- polar o-ZrO2 with 12.5% of the cations replaced by Tm and 3.12% of the O sites left vacant as compensation, stress-free, one quasi-random Zr28Tm4O62 cell: r2SCAN (remark: not checked against measurements; the polar phase is strongly distorted) direction-averaged optical permittivity 4.87